Compound, Symmetry, System, Method, Relaxation volume (far from the fault) [Å³]
silicon carbide, P63mc, "oxygen substituting for carbon at a (0001) quadruple Shockley-type stacking fault, (4,4) in Zhdanov notation,, 4H polytype, Zhdanov notation read towards the Si face, charge state 0", r2SCAN (VASP), 2.8